DFT results

1. NH2OH-induced Hf-O bond rupture in the Hf(OH)3-OHf(OH)3 cluster model of HfO2 in aqueous media with the reagent's O as the donor atom, 3 extra explicit H2O, [etchant] = 1 M, incoming ligand coordinates to the metal first: ωB97M-V/SMD//B3LYP-D4 (remark: this method missed its lab check; the metal has fewer neighbors than in many solids, so may react far more easily than its film; the metal may hold too few waters; ωB97M-V's barriers on metals are below measured ones; forms with a further bridge, which can be much lower, were left out) gas-phase electronic part of the Gibbs energy barrier at 25 °C 80.5 kJ/mol, continuum solvation part of the Gibbs energy barrier at 25 °C -0.3 kJ/mol, zero-point part of the Gibbs energy barrier at 25 °C 0.1 kJ/mol, thermal enthalpy part of the Gibbs energy barrier at 25 °C -1.3 kJ/mol, entropic (-TΔS) part of the Gibbs energy barrier at 25 °C -1.3 kJ/mol
2. amorphous In-Ga-Zn oxide (In:Ga:Zn = 2:1:2), O atom (bonded to 2 In and 1 Ga; 2.69 Å from the defect) at interstitial H (charge -1; as H on metal; nearest metals Ga at 1.6 Å, Ga at 2.1 Å, Zn at 2.9 Å, Ga at 3.2 Å and Ga at 3.2 Å): r2SCAN meta-GGA (remark: not checked against measurements; a learned potential made the glass; usually not the lowest form at this charge; without the cell's charged background, about 0.2 eV higher per unit of positive charge; with the core hole its sign may differ) initial-state O 1s binding-energy shift (relative to its element's mean in the defect-free film) -0.25 eV, initial-state O 1s binding-energy shift (relative to the same atom without the defect) -0.05 eV
3. SiH2I adsorbed on Si-terminated MnP-type RhSi(011) (axes b < a < c): r2SCAN+rVV10//rev-vdW-DF2 (remark: the same calculation in rev-vdW-DF2 missed its lab check) formation energy (against SiH4(g), HI(g) and H2(g)) -2.48 eV
4. a single Mo adatom on two layers of pseudomorphic Ag on W(110): r2SCAN+rVV10 (remark: not checked against measurements; a lower site may have been missed; the added element's arrangement is assumed) hopping diffusion barrier in the easiest direction 0.219 eV, barrier for exchange with a surface atom 0.842 eV
5. an O vacancy with added N near the interface of SiO2 on Si3N4, 0.2 Å into the amorphous Si3N4 from interface 1: r2SCAN meta-GGA (remark: one site in one model; the defect moves or rebonds away from this site; not checked against measurements) binding energy (positive if bound) relative to a free N atom (charge +1 before and after) 5.48 eV
6. gaseous Ru(Me-amd)⁻, quintet, anion of: (N,N'-dimethylacetamidinato)ruthenium: r2SCAN-D4//ωB97X-D3(BJ) (remark: the singlet is spin-contaminated, so the true gap may differ much) electronic energy of the singlet relative to the quintet 0.28 eV
7. vapor-phase conversion of Hf(CH3O)4 and AlH3 into HfH(CH3O)3 and AlH2(CH3O) by exchange of ligands: ωB97X-D3(BJ) Hf-H distance (new bond in the first product) 1.87 Å, Hf-H Mayer bond order (new bond in the first product) 0.95, Hirshfeld charge on the Hf in the first product 0.79 e, Al-O distance (new bond in the second product) 1.69 Å, Al-O Mayer bond order (new bond in the second product) 1.17, Hirshfeld charge on the Al in the second product 0.56 e
8. rutile TiO2 with 2 Mg for Ti and 2 O vacancies in 8 formula units, lowest arrangement found, stress-free, space group P1, the ideal rutile cell's axes a ≤ b: PBEsol on r2SCAN+rVV10 geometries (remark: not checked against measurements; the rutile cell is probably only metastable) mean Born effective charge of Ti along a 4.98 e, mean Born effective charge of Ti along b 5.18 e, mean Born effective charge of Ti along c 5.17 e, mean Born effective charge of Mg along a 2.03 e, mean Born effective charge of Mg along b 2.08 e, mean Born effective charge of Mg along c 2.59 e
9. 2H-MoSe2 (space group P63/mmc), H_{i}: HSE06 hybrid DFT (remark: not checked against measurements) zero phonon line (hole capture at charge 0) 0.92 eV, relaxation energy (hole capture at charge 0) 0.38 eV, mean phonon energy (hole capture at charge 0) 42 meV, lower bound on the Huang Rhys factor (hole capture at charge 0) 9.0, classical barrier to nonradiative capture (hole capture at charge 0) 0.20 eV, emission peak if radiative (hole capture at charge 0) 0.55 eV
10. gas-phase dissociative ionization e⁻ + Si(NMe2)(OH) → Si(OH) + NMe2⁺ + 2 e⁻: ωB97M-V//ωB97X-D3(BJ) (remark: not checked against measurements; a ground state's spin is unsure; the ion is taken intact, though it has a lower isomer) thermochemical threshold energy at 0 K 12.86 eV
11. clean Si(001)-(2×1), reaction BCl3(g) → BCl2* + Cl* (dissociative adsorption; the two halves go to neighbouring atoms of two dimers in one row) at whichever two nearby dimer atoms give the lowest path (bare Si and bare Si), surface cell area 2.36 nm²: RPBE//r2SCAN+rVV10 (remark: not checked against measurements; a state with two lone dangling bonds may have a lower, spin-polarized form) reaction energy (from the separated reactants to the product) -1.21 eV
12. single Ag atom on suspended monolayer h-BN with a six-atom nanopore (one ring missing), 6 rim atoms each saturated by one H: rev-vdW-DF2 on r2SCAN+rVV10 geometries (remark: not checked against measurements) barrier to pass through the sheet from where it lands 0.86 eV
13. wurtzite AlN co-doped with Ca (16.7% of cation sites) and Ti (16.7% of cation sites), zero external stress, random alloy modelled by one Al32Ca8Ti8N48 SQS, no domain walls: r2SCAN meta-GGA (remark: the same calculation in r2SCAN+rVV10 missed its lab check) piezoelectric constant d33 9.2 pm/V, piezoelectric constant d31 -3.8 pm/V, piezoelectric constant d15 -3.2 pm/V, piezoelectric constant d33,f of a clamped film (along c) 5.66 pm/V
14. bare Cu(111) surface, reaction EtSH → SH* + C2H5* (EtSH = ethanethiol), 0.88 nm² surface unit cell: optB88-vdW//r2SCAN+rVV10 (remark: r2SCAN+rVV10 missed its lab check on barriers) activation barrier (from the adsorbed state) 1.10 eV, transition-state energy (relative to the separated reactants) 0.32 eV
15. interstitial H near the Si(110)/SiO2 interface, 7.7 Å from interface 1 into the Si, q = +1: bonded to 2 Si, q = -1: bonded to 1 Si: TASK (remark: one site in one model; a metastable level in HSE06; the same calculation in HSE06 missed its lab check) transition level above valence band of Si (+1/0) 0.74 eV, transition level above valence band of Si (0/-1) 0.52 eV
16. O atom elimination from HSO2 upon gas-phase electron capture to leave the S(O)H⁻ anion: B2GP-PLYP-D3(BJ)//ωB97X-D3(BJ) (remark: not checked against measurements) thermochemical threshold energy at 0 K 2.54 eV